Computed values

We ran HSE06 on a (001)-oriented SrCa₄Au₂ surface (P2₁/m) (thickness t = 8.1 Å) and found that its density of states within about 0.2 eV of the Fermi level is 0.522 states/eV per atom. We ran HISS on a (010)-oriented TiWNi₂Si₂ surface (P2₁/m) (thickness t = 7.2 Å) and found that its density of states within about 0.2 eV of the Fermi level is 0.450 states/eV per atom. When a (100) thin film of Ir₄Al (slab thickness ca. 9 Å, Miller indices {310} in the underlying cubic lattice, Co substitution at the outermost Ir positions) is calculated with vdW-DF, the density of states within about 0.2 eV of the Fermi level is 1.106 states/eV per atom, the spin polarisation near the Fermi level is -26.19 % and the largest spin moment on one atom is 1.686 μB. When YCo₂Ga₂ (P4/nmm) is calculated with HSE06, the density of states within about 0.2 eV of the Fermi level is 0.437 states/eV per atom. We ran r2SCAN+rVV10 on a (110)-oriented MnAgZn surface (P4/nmm) (thickness t = 3.9 Å) and found that its density of states within about 0.2 eV of the Fermi level is 0.824 states/eV per atom. We ran PBEsol on a (010)-oriented Fe₅As surface (Cmmm) (thickness t = 5.9 Å) and found that its density of states within about 0.2 eV of the Fermi level is 1.153 states/eV per atom, its spin polarisation near the Fermi level is -23.91 % and its largest spin moment on one atom is 2.647 μB. We ran PBEsol on a (100)-oriented CaNi₂P₄ surface (Fddd) (thickness t = 5.1 Å) and found that its density of states within about 0.2 eV of the Fermi level is 0.539 states/eV per atom. When a (100)-oriented ScZrTe surface (P4/nmm) (thickness t = 12.2 Å) is calculated with HISS, the density of states within about 0.2 eV of the Fermi level is 0.530 states/eV per atom. We ran vdW-DF3-opt2 on a (100)-oriented Hf₂Mo₃Si₄ surface (P2₁/c) (thickness t = 12.5 Å) and found that its density of states within about 0.2 eV of the Fermi level is 0.629 states/eV per atom. We ran r2SCAN-L on ScMoO2 (R-3m) and found that its density of states within about 0.2 eV of the Fermi level is 0.501 states/eV per atom and its mean Fermi velocity is 4.514 10⁵ m/s. When a (100)-oriented HfTaAu surface (P4/nmm) (thickness t = 10.3 Å) is calculated with r2SCAN, the density of states within about 0.2 eV of the Fermi level is 0.787 states/eV per atom. When a (001) thin film of Li₂CuSn₂ (~10 Å thick, outermost Li replaced by Zn) is calculated with HSE06 (remark: doubtful), the density of states within about 0.2 eV of the Fermi level is 0.424 states/eV per atom. We ran PBEsol+D3(BJ) on a (010)-oriented Bi₃SeS₃ surface (P2₁/m) (thickness t = 9.6 Å) and found that its density of states within about 0.2 eV of the Fermi level is 0.175 states/eV per atom. When the (10-10) surface of PtAs (P63/mmc) (13.4 Å film) is calculated with PBEsol, the density of states within about 0.2 eV of the Fermi level is 0.479 states/eV per atom. When a (100)-oriented BaPdCuSb₂ surface (P4/nmm) (thickness t = 4.7 Å) is calculated with PBEsol (remark: doubtful), the density of states within about 0.2 eV of the Fermi level is 0.439 states/eV per atom. When a (100)-oriented AuSnBi₂ surface (Pmmn) (thickness t = 3.9 Å) is calculated with HSE06 (remark: doubtful), the density of states within about 0.2 eV of the Fermi level is 0.398 states/eV per atom. When a (100)-oriented Ag₇In₃ surface (C2/m) (thickness t = 14.6 Å) is calculated with WC (remark: doubtful), the density of states within about 0.2 eV of the Fermi level is 0.353 states/eV per atom. We ran HISS on a (10-11)-oriented hexagonal Ti₃Sn surface (thickness t = 3.4 Å) and found that its density of states within about 0.2 eV of the Fermi level is 0.889 states/eV per atom. We ran r2SCAN on TaNb₂Mo₃ (Amm2) and found that its density of states within about 0.2 eV of the Fermi level is 0.647 states/eV per atom. When a (010)-oriented AgSn₅ surface (Cmmm) (thickness t = 7.3 Å) is calculated with MS-B86bl (remark: doubtful), the density of states within about 0.2 eV of the Fermi level is 0.632 states/eV per atom. When Ta₂WTiC₄ (I-4m2) is calculated with r2SCAN, the density of states within about 0.2 eV of the Fermi level is 0.339 states/eV per atom. We ran LDA on a (100) thin film of YNiSiN (roughly 7 angstroms thick, using the ordered phase's crystallographic axes, outermost nickel atoms replaced by iron) and found that its density of states within about 0.2 eV of the Fermi level is 0.686 states/eV per atom, its spin polarisation near the Fermi level is -24.91 % and its largest spin moment on one atom is 1.633 μB. We ran r2SCAN on a (110)-oriented WCr₃ surface (Fm-3m) (thickness t = 6.2 Å) (remark: doubtful) and found that its density of states within about 0.2 eV of the Fermi level is 0.738 states/eV per atom, its spin polarisation near the Fermi level is -11.80 % and its largest spin moment on one atom is 3.131 μB. When a nanosheet of Hf₃Se₂ (I4/mmm) (thickness 1 layer) is calculated with optB86b-vdW (remark: doubtful: the average over energy may be far from the value at the Fermi level itself, and can even change the other way), the density of states within about 0.2 eV of the Fermi level is 0.287 states/eV per atom.